Calculated properties

Compound	System	Theory	Remark	Result
second intermediate in the aqueous cleavage of the Si-O bond of SiF3-OTi(OH)3 (a cluster model of a silicate of Ti) by HF with H3O⁺	3 further explicit waters, etchant at 1 mol/L, its parts already together, associative path; at this point: adduct	ωB97M-V/SMD//B3LYP-D4	-	Si-O WBO (bond to leaving group) 0.51; IAO-derived charge of the silicon center 1.98 e; IAO-derived partial atomic charge on the O being displaced -0.68 e
second transition state for hydrolysis of the Si–O bond in the SiO2 cluster model SiF3-OSiH3 in water	6 further explicit waters, in pure water, associative path; at this point: H transfer	ωB97M-V/SMD//B3LYP-D4	-	Si-O WBO (bond to leaving group) 0.67; IAO-derived charge of the silicon center 2.02 e; IAO-derived partial atomic charge on the O being displaced -1.01 e
the third intermediate in the aqueous cleavage of the Si-O bond of SiF3-OAl(OH)2(H2O) (a cluster model of a silicate of Al) by F⁻	3 further explicit waters, etchant at 1 mol/L, associative path; at this point: adduct	ωB97M-V/SMD//B3LYP-D4	-	Si-O WBO (bond to leaving group) 0.42; IAO-derived charge of the silicon center 2.00 e; IAO-derived partial atomic charge on the O being displaced -0.85 e
second transition state for hydrolysis of the Si–O bond in the SiO2 cluster model SiF3-OSi(OH)3 in water	6 further explicit waters, in pure water, associative path; at this point: H transfer	ωB97M-V/SMD//B3LYP-D4	-	Si-O WBO (bond to leaving group) 0.69; IAO-derived charge of the silicon center 2.02 e; IAO-derived partial atomic charge on the O being displaced -1.03 e
second transition state in the aqueous cleavage of the Si-O bond of Si(NH2)(OH)2-OSiH3 (a cluster model of silicon oxynitride) by H2PO4⁻	3 further explicit waters, etchant at 1 mol/L, associative path; at this point: Si-O breaks and H transfer	ωB97M-V/SMD//B3LYP-D4	-	Si-O WBO (bond to leaving group) 0.24; IAO-derived charge of the silicon center 1.88 e; IAO-derived partial atomic charge on the O being displaced -0.88 e
first transition state in the aqueous cleavage of the Si-O bond of Si(C(CH3)3)(OH)2-OSiH3 (a cluster model of a low-k film or a silane's monolayer) by water (helped by H3PO4)	3 further explicit waters, etchant at 1 mol/L, associative path; at this point: Si-O forms and 2 H transfers	ωB97M-V/SMD//B3LYP-D4	-	Si-O WBO (bond to leaving group) 0.46; IAO-derived charge of the silicon center 1.75 e; IAO-derived partial atomic charge on the O being displaced -0.89 e; WBI(Si–O, forming) 0.32
aqueous Si(C(CH3)3)(CH3)2-OSiH3	before any attack on the bond shown by the dash	ωB97M-V/SMD//B3LYP-D4	-	Si-O WBO (bond to leaving group) 0.71; IAO-derived charge of the silicon center 1.55 e; IAO-derived partial atomic charge on the O being displaced -1.00 e; E(HOMO) -9.351 eV; lowest unoccupied molecular orbital (LUMO) energy (state may be diffuse) 0.947 eV
first transition state in the aqueous cleavage of the Si-O bond of Si(C(CH3)3)(OH)2-OSiH3 (a cluster model of a low-k film or a silane's monolayer) by HF2⁻	3 further explicit waters, etchant at 1 mol/L, associative path; at this point: Si-F forms	ωB97M-V/SMD//B3LYP-D4	-	Si-O WBO (bond to leaving group) 0.64; IAO-derived charge of the silicon center 1.76 e; IAO-derived partial atomic charge on the O being displaced -1.02 e; WBI(Si–F, forming) 0.21
the second transition state in the aqueous cleavage of the Si-O bond of Si(OSiH3)2(SiH3)-OSiH3 (a cluster model of silicon's native oxide) by H3PO4	3 further explicit waters, etchant at 1 mol/L, associative path; at this point: Si-O breaks and H transfer	ωB97M-V/SMD//B3LYP-D4	-	Si-O WBO (bond to leaving group) 0.43; IAO-derived charge of the silicon center 1.47 e; IAO-derived partial atomic charge on the O being displaced -0.92 e
first transition state in the aqueous cleavage of the Si-O bond of Si(OSiH3)(CH3)2-OSiH3 (a cluster model of a low-k organosilicate) by H3PO4 with H3O⁺	3 further explicit waters, etchant at 1 mol/L, its parts already together, associative path; at this point: Si-O forms and H transfer	ωB97M-V/SMD//B3LYP-D4	-	Si-O WBO (bond to leaving group) 0.48; IAO-derived charge of the silicon center 1.67 e; IAO-derived partial atomic charge on the O being displaced -0.88 e; WBI(Si–O, forming) 0.18
first intermediate in the aqueous cleavage of the Si-O bond of Si(OH)3-OC2H5 (a cluster model of deposited SiO2) by HF	3 further explicit waters, etchant at 1 mol/L, associative path; at this point: adduct	ωB97M-V/SMD//B3LYP-D4	-	Si-O WBO (bond to leaving group) 0.55; IAO-derived charge of the silicon center 1.90 e; IAO-derived partial atomic charge on the O being displaced -0.75 e; Si–F Wiberg index for the newly created bond 0.47
the third intermediate in the aqueous cleavage of the Si-O bond of SiF3-OSn(OH)3 (a cluster model of a silicate of Sn) by HF	3 further explicit waters, etchant at 1 mol/L, associative path; at this point: adduct	ωB97M-V/SMD//B3LYP-D4	-	Si-O WBO (bond to leaving group) 0.47; IAO-derived charge of the silicon center 1.99 e; IAO-derived partial atomic charge on the O being displaced -0.84 e
first intermediate in the aqueous cleavage of the Si-O bond of SiF3-OGa(OH)2(H2O) (a cluster model of a silicate of Ga) by F⁻	3 further explicit waters, etchant at 1 mol/L, associative path; at this point: adduct	ωB97M-V/SMD//B3LYP-D4	-	Si-O WBO (bond to leaving group) 0.76; IAO-derived charge of the silicon center 2.03 e; IAO-derived partial atomic charge on the O being displaced -1.01 e
first intermediate in the aqueous cleavage of the Si-O bond of Si(OH)3-OC2H5 (a cluster model of deposited SiO2) by water	3 further explicit waters, in pure water, associative path; at this point: adduct	ωB97M-V/SMD//B3LYP-D4	-	Si-O WBO (bond to leaving group) 0.65; IAO-derived charge of the silicon center 1.89 e; IAO-derived partial atomic charge on the O being displaced -0.78 e
the first transition state in the aqueous cleavage of the Si-O bond of Si(NH2)(OH)2-OSiH3 (a cluster model of silicon oxynitride) by HF with H3PO4	3 further explicit waters, etchant at 1 mol/L, its parts already together, associative path; at this point: Si-F forms	ωB97M-V/SMD//B3LYP-D4	-	Si-O WBO (bond to leaving group) 0.76; IAO-derived charge of the silicon center 1.93 e; IAO-derived partial atomic charge on the O being displaced -1.01 e; WBI(Si–F, forming) 0.09
the intermediate in the aqueous cleavage of the Si-O bond of Si(CH3)2(OH)-OSi(OH)3 (a cluster model of a low-k organosilicate) by HF2⁻	3 further explicit waters, etchant at 1 mol/L, associative path; at this point: adduct	ωB97M-V/SMD//B3LYP-D4	-	Si-O WBO (bond to leaving group) 0.69; IAO-derived charge of the silicon center 1.70 e; IAO-derived partial atomic charge on the O being displaced -1.01 e; Si–F Wiberg index for the newly created bond 0.42
first intermediate of Si–O bond scission in Si(OSiH3)F2-OSiH3 (SiO2 cluster model) by aqueous OH⁻	6 further explicit waters, etchant at 1 mol/L, associative path; at this point: adduct	ωB97M-V/SMD//B3LYP-D4	-	Si-O WBO (bond to leaving group) 0.65; IAO-derived charge of the silicon center 1.93 e; IAO-derived partial atomic charge on the O being displaced -1.00 e
first transition state in the aqueous cleavage of the Si-O bond of Si(CH3)2-O in the ring Si(CH3)2O(SiH2O) (a cluster model of a low-k organosilicate) by water	3 further explicit waters, in pure water, associative path; at this point: Si-O forms	ωB97M-V/SMD//B3LYP-D4	-	Si-O WBO (bond to leaving group) 0.63; IAO-derived charge of the silicon center 1.68 e; IAO-derived partial atomic charge on the O being displaced -1.05 e; WBI(Si–O, forming) 0.09
second intermediate in the aqueous cleavage of the Si-O bond of Si(OH)3-OSi(CH3)3 (a cluster model of a silylated oxide or low-k film) by water (helped by H3PO4)	3 further explicit waters, etchant at 1 mol/L, associative path; at this point: adduct	ωB97M-V/SMD//B3LYP-D4	-	Si-O WBO (bond to leaving group) 0.38; IAO-derived charge of the silicon center 1.88 e; IAO-derived partial atomic charge on the O being displaced -0.82 e
fourth intermediate in the aqueous cleavage of the Si-O bond of SiF3-OSiH3 (a cluster model of SiO2) by NH2OH (by its O)	3 further explicit waters, etchant at 1 mol/L, associative path; at this point: adduct	ωB97M-V/SMD//B3LYP-D4	-	Si-O WBO (bond to leaving group) 0.49; IAO-derived charge of the silicon center 1.92 e; IAO-derived partial atomic charge on the O being displaced -0.96 e
second intermediate in the aqueous cleavage of the Si-O bond of Si(OSi(OH)3)F2-OSi(OH)3 (a cluster model of SiO2) by HF2⁻	3 further explicit waters, etchant at 1 mol/L, associative path; at this point: adduct	ωB97M-V/SMD//B3LYP-D4	-	Si-O WBO (bond to leaving group) 0.47; IAO-derived charge of the silicon center 1.95 e; IAO-derived partial atomic charge on the O being displaced -0.99 e
second transition state in the aqueous cleavage of the Si-O bond of Si(CH3)2(OH)-OSiH3 (a cluster model of a low-k organosilicate) by OH⁻ with N(CH3)4⁺	3 further explicit waters, etchant at 1 mol/L, its parts already together, associative path; at this point: Si-O breaks	ωB97M-V/SMD//B3LYP-D4	-	Si-O WBO (bond to leaving group) 0.22; IAO-derived charge of the silicon center 1.66 e; IAO-derived partial atomic charge on the O being displaced -1.06 e
intermediate minimum on the reaction profile for Si–O scission by the F⁻ anion in the water-solvated SiGe model cluster SiH2(GeH3)-OH	3 further explicit waters, etchant at 1 mol/L, associative path; at this point: adduct	ωB97M-V/SMD//B3LYP-D4	-	Si-O WBO (bond to leaving group) 0.52; IAO-derived charge of the silicon center 0.96 e; IAO-derived partial atomic charge on the O being displaced -0.92 e; Si–F Wiberg index for the newly created bond 0.36
first intermediate in the aqueous cleavage of the Si-O bond of Si(OH)3-OAl(OH)3⁻ (a cluster model of a silicate of Al) by F⁻	3 further explicit waters, etchant at 1 mol/L, associative path; at this point: adduct	ωB97M-V/SMD//B3LYP-D4	continuum solvation is poor at so high a charge	Si-O WBO (bond to leaving group) 0.75; IAO-derived charge of the silicon center 1.88 e; IAO-derived partial atomic charge on the O being displaced -1.08 e; Si–F Wiberg index for the newly created bond 0.36